{"compound": "Ce2LiO3H", "space_group": "Immm, orthorhombic", "system": "(1 0 0) facet, 6.9 Å thick", "method": "BEEF-vdW", "workfunction [eV]": 2.6}
{"compound": "PtNiTa2Si2", "space_group": "P-4m2, tetragonal", "method": "GGA-PBEsol", "density of states within about 0.4 eV of the Fermi energy [states/eV per atom]": 0.875}